Computed values

tetragonal (P42/nmc) HfO2 with Y on 12.5% of the cation sites and W on 6.25% of the cation sites, stress-free, one quasi-random Hf26Y4W2O64 cell by HSE06 on r2SCAN+rVV10 geometries (remark: not checked against measurements; the tetragonal cell is distorted, and is tetragonal only on average) -> calculated electronic band gap (counting any defect levels) 4.46 eV
bilayer of GaSe-type GaInS2 (S-In-Ga-S from the bottom) on SnS2 in AbC AbbA stacking, stacking notation starts at the bottom, capitals mark anions, common in-plane lattice imposed on the layers by rev-vdW-DF2 (remark: not checked against measurements) -> calculated electronic band gap 1.14 eV
layered hexagonal (held flat) ZnO with Hf on 4.17% of the cation sites and compensating vacancies on 4.17% of the cation sites, stress-free, one quasi-random Zn44Hf2O48 cell by HSE06 on r2SCAN+rVV10 geometries (remark: this method missed its lab check) -> calculated electronic band gap (counting any defect levels) 2.58 eV
HfO₂ in the orthorhombic Pbcn structure with 6.25% Nd on the cation sublattice and 1.56% charge-compensating vacancies on the O sublattice, epitaxial constraint: polar phase (001), biaxial strain -2%, orientation of lowest energy for this phase, 1 SQS, Hf₃₀Nd₂O₆₃ by HSE06 on r2SCAN+rVV10 geometries (remark: not checked against measurements; 4f levels left out) -> calculated electronic band gap (counting any defect levels) 4.87 eV
polar orthorhombic (Pca21) Hf0.5Zr0.5O2, (011) film at 0% biaxial strain, one quasi-random Hf16Zr16O64 cell, uniform polarization reversal with the polar and spacer layers swapping roles by HSE06 on r2SCAN+rVV10 geometries -> calculated electronic band gap (at the transition state) 6.06 eV
wurtzite GaN with Ca on 16.7% of the cation sites and Ti on 16.7% of the cation sites, (0001) film at 0% biaxial strain, one quasi-random Ga32Ca8Ti8N48 cell, lowest unconstrained path found for polarization reversal in 48 formula units by HSE06 on r2SCAN+rVV10 geometries -> calculated electronic band gap (at the transition state) 2.43 eV
antiparallel MgBr₂/ZrSe₂ heterobilayer with AbC AcB stacking (MgBr₂ on top), stacking notation starts at the bottom, capitals mark anions, common in-plane lattice imposed on the layers by HSE06 on r2SCAN+rVV10 geometries (remark: not checked against measurements) -> calculated electronic band gap 1.24 eV
vacancy-compensated Li-doped wurtzite ZnO (Li on 4.17% of cation sites, vacancies on 2.08% of O sites), fully relaxed, single Zn₄₆Li₂O₄₇ SQS by HSE06 hybrid DFT (remark: this method missed its lab check) -> calculated electronic band gap (counting any defect levels) 2.50 eV
ZrO₂ (polar orthorhombic Pca2₁) doped with Nd on 6.25% of the cation sublattice and charge-balanced by vacancies on 1.56% of O sites, (001)-oriented film at +2% epitaxial strain, biaxial, one Zr₃₀Nd₂O₆₃ special quasirandom structure, uniform switching through the t-phase by HSE06 on r2SCAN+rVV10 geometries (remark: the band's highest image may be no saddle; the tetragonal structure is distorted; 4f levels left out) -> calculated electronic band gap (at the transition state) 4.93 eV
rutile-structured TiO₂ with W-for-Ti substitutions and Ti vacancies (2 and 1, respectively, per 16 f.u.), lowest arrangement found, stress-free, space group Fmmm by HSE06 on r2SCAN+rVV10 geometries (remark: not checked against measurements) -> calculated electronic band gap 3.45 eV
bilayer of MoSiGeN4 (N-Si-N-Mo-N-Ge-N from the bottom) on WSi2N4 in AbBcBbA CbBaBbC stacking, stacking notation starts at the bottom, capitals mark anions, common in-plane lattice imposed on the layers by HSE06 on r2SCAN+rVV10 geometries (remark: not checked against measurements) -> calculated electronic band gap 1.83 eV
an SnS-type monolayer of SnGeTe2 (Ge and Te above, Sn and Te below), relaxed from a polar start by DFT (PBEsol) (remark: not checked against measurements) -> calculated electronic band gap 0.68 eV
zinc blende GaN co-doped with 12.5% Sr and 12.5% Hf on the cation sites, fully relaxed, single Ga₃₆Sr₆Hf₆N₄₈ SQS by HSE06 on r2SCAN+rVV10 geometries (remark: this method missed its lab check) -> calculated electronic band gap (counting any defect levels) 2.08 eV
a bilayer of SnSSe (S-Sn-Se from the bottom) on ZrS2 in AbC AbC stacking, sites lettered from the bottom, anions in capitals, strained to a common lattice by rev-vdW-DF2 with spin-orbit coupling (remark: not checked against measurements) -> calculated electronic band gap 0.55 eV
BaTiO₃–BaZrO₃ perovskite superlattice with (110) orientation, fully relaxed P4mm cell, repeat of 1 + 1 cation layers by DD-PBE0 on r2SCAN+rVV10 geometries (remark: not checked against measurements) -> calculated electronic band gap 4.13 eV
sphalerite-structure BeO:Zn (16.7 at.% of cations), fully relaxed, single Be₄₀Zn₈O₄₈ SQS by r2SCAN meta-GGA (remark: the same calculation in HSE06 missed its lab check) -> calculated electronic band gap (counting any defect levels) 5.20 eV